Calculated properties

[DFT-HSE06] Co2 Hf3 Zr1 (#26) (remark: doubtful: it includes the strain energy of another functional's geometry): formation energy per atom = -0.09 eV atom⁻¹